## a-SiO2 with an OH site density of 4.1 sites/nm², reaction O-H* + RuO4 → O-RuO3(OH)* at a full inhibitor layer of benzotriazole (bound by benzotriazole + OH* → C6H4N3* + H2O; 2.1 per nm²), less one molecule per cell,, supercell area 1.45 nm², p_gas = 10 Pa
transition-state theory on HSE06-D3(BJ)//r²SCAN+rVV10 results
remark: not checked against measurements; one patch of a glass that a learned potential made; the product can fall back, so it assumes a further step that takes 1 s; the reference layer relaxed to a lower form; the slab has a lower form; with estimated vibrations
log₁₀ of the net reaction rate per surface site (s⁻¹) at 150 °C, side reactions ignored: -22.6
log₁₀ of the net reaction rate per surface site (s⁻¹) at 250 °C, side reactions ignored: -20.6
log₁₀ of the net reaction rate per surface site (s⁻¹) at 350 °C, side reactions ignored: -19.2

## amorphous Si3N4 surface with 4.3 NH2 nm⁻² and 4.3 NH nm⁻², reaction N-H* + SiH3Me → N-SiH2Me* + H2 (SiH3Me = methylsilane), supercell area 1.16 nm², p_gas = 10 Pa
transition-state theory on r²SCAN+rVV10 results
remark: this method missed its lab check on sticking probabilities; its edge-sharing tetrahedra may be unusually reactive; one patch of a glass that a learned potential made; the slab has a lower form
log₁₀ of the net reaction rate per surface site (s⁻¹) at 150 °C, side reactions ignored: -12.5
log₁₀ of the net reaction rate per surface site (s⁻¹) at 250 °C, side reactions ignored: -10.3
log₁₀ of the net reaction rate per surface site (s⁻¹) at 350 °C, side reactions ignored: -8.8
log₁₀ of the net reaction rate per surface site (s⁻¹) at 450 °C, side reactions ignored: -7.6

## pristine W(110), reaction HfCl4 → HfCl3* + Cl* at a full inhibitor layer of trimethylamine (bound by NMe3 → C3H8N* + ½ H2; 3.4 per nm²), supercell area 1.48 nm², p_gas = 10 Pa
transition-state theory on optB88-vdW//r²SCAN+rVV10 results
remark: not checked against measurements; from a constrained structure, not a true saddle; the inhibitors move aside, over an unknown barrier; the product can fall back, so it assumes a further step that takes 1 s; the top may be a constrained point on the way into the layer; with estimated vibrations
log₁₀ of the net reaction rate per surface site (s⁻¹) at 150 °C, side reactions ignored: -3.7
log₁₀ of the net reaction rate per surface site (s⁻¹) at 250 °C, side reactions ignored: -5.7
log₁₀ of the net reaction rate per surface site (s⁻¹) at 350 °C, side reactions ignored: -7.0

## pristine Ru(0001), reaction Ru(EtCp)(NC4H4) → Ru(EtCp)* + NC4H4* (Ru(EtCp)(NC4H4) = (ethylcyclopentadienyl)(pyrrolyl)ruthenium) at a full inhibitor layer of acetylacetone (enol) (bound by Hacac → C5H7O2* + ½ H2; 2.5 per nm²), less one molecule per cell,, supercell area 1.57 nm², p_gas = 10 Pa
transition-state theory on r²SCAN+rVV10 results
remark: not checked against measurements; the inhibitors move aside, over an unknown barrier; the product can fall back, so it assumes a further step that takes 1 s; with estimated vibrations
log₁₀ of the net reaction rate per surface site (s⁻¹) at 150 °C, side reactions ignored: -0.4
log₁₀ of the net reaction rate per surface site (s⁻¹) at 250 °C, side reactions ignored: -0.6
log₁₀ of the net reaction rate per surface site (s⁻¹) at 350 °C, side reactions ignored: -2.4

## amorphous Al2O3 with 7.2 OH per nm², reaction O-H* + AlMe2(OiPr) → O-AlMe2* + iPrOH (AlMe2(OiPr) = isopropoxodimethylaluminium) at a full inhibitor layer of acetic acid (bound by AcOH + OH* → C2H3O2* + H2O; 5.4 per nm²), less one molecule per cell,, 1.11 nm² cell, gas at 10 Pa
transition-state theory on r²SCAN+rVV10 results
remark: not checked against measurements; one patch of a glass that a learned potential made; the reference layer relaxed to a lower form; the slab has a lower form; with estimated vibrations
log₁₀ of the net reaction rate per surface site (s⁻¹) at 150 °C, side reactions ignored: -7.2
log₁₀ of the net reaction rate per surface site (s⁻¹) at 250 °C, side reactions ignored: -4.6
log₁₀ of the net reaction rate per surface site (s⁻¹) at 350 °C, side reactions ignored: -4.5